First-principles data

DFT (r2SCAN) run on tetragonal Sr2MgMn2P2O2(1 0 3) (I4/mmm, #139) finished: surface energy per unit area = 1.00 J/m²
r2SCAN+rVV10 run on orthorhombic SiS (Cmcm, #63) finished: bulk modulus B = 32 GPa
r2SCAN+rVV10 run on monoclinic iridium molybdenum oxide IrMoO5 (P21/c, #14) (remark: the magnetic order is undecided) finished: max. atomic moment = 0.35 μ_B, saturation magnetisation μ_0M_s = 0.00 T, abs((N_↑ − N_↓)/(N_↑ + N_↓)) at EF = 0.00 %, energy advantage of parallel spin alignment over the best alternative arrangement = -2 meV per magnetic atom
r2SCAN+U+rVV10 run on rhombohedral Fe3Sb7O14Br2 (R3, #146) finished: bulk modulus B = 39 GPa